We ran r2SCAN on RhLi2Si2 (No. 166) and found that its density of electronic states at ε_F is 0.23 per eV per atom.
We ran r2SCAN on Zn4AgCa2Si3 (No. 115) and found that its density of electronic states at ε_F is 0.23 per eV per atom.